Computed values

We ran DD-r2SCAN + one-dimensional multiphonon theory with HSE06 coupling on N on O's site in HfO2 in Pca21 (on the O site with 3 Hf neighbours at a mean 2.10 Å, net spin 1 μB at charge +2 and 0 μB at charge +1, in a metastable form at charge +2) (remark: from an extrapolated curve; other routes probably dominate; such values missed their lab check badly, and real capture can be far faster) and found that its direct NMP hole capture cross section, 300 K, charge state +1 is 3.6e-19 cm².